Computed values

DFT-r2SCAN run on Pt2Ir2La5 (space group Cmce) finished: atomic volume = 26.0 A^3/atom
vdW-DF-cx run on InBi2Te4 (space group R-3m) finished: theoretical band gap Eg = 0.00 eV
DFT-r2SCAN run on Hf4AgN3 (space group R-3m), (01-18)-oriented surface finished: γ_surf = 1.66 J m-2
r²SCAN+rVV10 run on ZnCd2Te3 (space group Cc), (010)-oriented surface finished: γ_surf = 0.39 J m-2
DFT-r2SCAN run on Pt2MnSc (space group P4/mmm), (100)-oriented surface finished: γ_surf = 1.71 J m-2
HSE06 with spin-orbit coupling where it matters, over all directions run on PdZnLa2O6 (space group R-3) finished: me* = 1.08 mₑ
HSE06 with spin-orbit coupling where it matters, at 300 K run on PtGeTe (space group P213) finished: hole density-of-states effective mass (HSE06) = 0.96 mₑ
DFT-HSE06 run on InCdPS (space group R3m) finished: theoretical minimum direct band gap = 1.53 eV, theoretical Eg (with SOC) = 1.49 eV